{"compound": "HfNbSnS6", "space_group": "P3m1", "system": "neutral Hf vacancy, 36-atom cell", "method": "PBE+D3(BJ)", "mean outward NN displacement Δr around the defect [Å]": 0.003, "largest atomic shift in the host crystal [Å]": 0.085}